Computed values

Calculations on Pd5HgIn4 (P4/mmm) with r2SCAN yield a solar absorptivity of a planar surface of 29 %, a plasmonic figure of merit −ε′/ε″ at 800 nm of 4.26, a R at 800 nm of 90 % and a visible light transmission (VLT) at 10 nm film thickness of 50 %.

Calculations on V2Pd (Fmmm) with r2SCAN yield a solar absorptivity of a planar surface of 35 %, a plasmonic figure of merit −ε′/ε″ at 633 nm of 0.03, a R at 633 nm of 61 %, a visible light transmission (VLT) at 10 nm film thickness of 15 %, a polarised reflectance contrast ΔR at 633 nm of 10 points and an imaginary part of the interband dielectric function averaged over 800–2500 nm of 50.1.

Calculations on Pd2Si (P-62m) with r2SCAN yield a solar absorptivity of a planar surface of 46 %, a plasmonic figure of merit −ε′/ε″ at 633 nm of 0.00, a R at 633 nm of 51 %, a visible light transmission (VLT) at 10 nm film thickness of 21 %, a polarised reflectance contrast ΔR at 633 nm of 7 points and an imaginary part of the interband dielectric function averaged over 800–2500 nm of 18.5.

Calculations on CaHfRh2 (Fm-3m) with r2SCAN yield a solar absorptivity of a planar surface of 40 %, a plasmonic figure of merit −ε′/ε″ at 633 nm of 0.46, a R at 633 nm of 56 %, a visible light transmission (VLT) at 10 nm film thickness of 41 %, a polarised reflectance contrast ΔR at 633 nm of 0 points and an Ep,mid/Ep,max of the three principal plasma energies of 1.

With r2SCAN, we obtain for PdSb (Pm-3m) a solar absorptivity of a planar surface of 32 %, a plasmonic figure of merit −ε′/ε″ at 800 nm of 1.02, a R at 800 nm of 73 %, a visible light transmission (VLT) at 10 nm film thickness of 33 % and a polarised reflectance contrast ΔR at 800 nm of 0 points.

With r2SCAN, we obtain for L12 yttrium trialuminide a solar absorptivity of a planar surface of 40 %, a plasmonic figure of merit −ε′/ε″ at 532 nm of 0.05, a R at 532 nm of 64 % and a visible light transmission (VLT) at 10 nm film thickness of 11 %.

With r2SCAN, we obtain for SrHg2 (Imma) a solar absorptivity of a planar surface of 39 %, a plasmonic figure of merit −ε′/ε″ at 555 nm of 0.45, a R at 555 nm of 50 %, a visible light transmission (VLT) at 10 nm film thickness of 33 %, a polarised reflectance contrast ΔR at 555 nm of 38 points and an Ep,mid/Ep,max of the three principal plasma energies of 0.90.

Calculations on Na2Mg11Ga6 (R-3m) with r2SCAN yield a solar absorptivity of a planar surface of 22 %, a plasmonic figure of merit −ε′/ε″ at 350 nm of 2.14, a R at 350 nm of 79 %, a visible light transmission (VLT) at 10 nm film thickness of 19 %, a polarised reflectance contrast ΔR at 350 nm of 8 points and an Ep,mid/Ep,max of the three principal plasma energies of 0.85.

With r²SCAN+rVV10, we obtain for Ca4Ga2N3H (P4mm) a solar absorptivity of a planar surface of 58 %, a plasmonic figure of merit −ε′/ε″ at 633 nm of 0.00, a R at 633 nm of 26 %, a visible light transmission (VLT) at 10 nm film thickness of 66 % and a polarised reflectance contrast ΔR at 633 nm of 9 points.

Calculations on Rb2Au3 (Immm) with r²SCAN+rVV10 yield a solar absorptivity of a planar surface of 57 %, a plasmonic figure of merit −ε′/ε″ at 1064 nm of 0.00, a R at 1064 nm of 29 %, a visible light transmission (VLT) at 10 nm film thickness of 42 % and a polarised reflectance contrast ΔR at 1064 nm of 36 points.

With r2SCAN, we obtain for MgNiGa5 (P4/mmm) a solar absorptivity of a planar surface of 24 %, a plasmonic figure of merit −ε′/ε″ at 250 nm of 1.61, a R at 250 nm of 73 %, a visible light transmission (VLT) at 10 nm film thickness of 11 %, a polarised reflectance contrast ΔR at 250 nm of 2 points and an Ep,mid/Ep,max of the three principal plasma energies of 1.

With r2SCAN, we obtain for SrGaAl (Pnma) a solar absorptivity of a planar surface of 43 %, a plasmonic figure of merit −ε′/ε″ at 300 nm of 1.16, a R at 300 nm of 67 % and a visible light transmission (VLT) at 10 nm film thickness of 13 %.